First-principles data

formula	symmetry	method	result
Zn3BeSSe3	No. 156	SCAN+rVV10	heat of formation -0.8 eV per atom
ZrCa6Se8	No. 225	PET-OMat-S (machine-learned potential)	softest optical mode frequency at q = 0 (negative if unstable) 73.99 1/cm
Cu2BaAsP	No. 107	rSCAN	mean atomic volume 20 Å³/atom
RuKF6	No. 148	DFT-LDA	magnetic moment per atom 0.4 Bohr magnetons per atom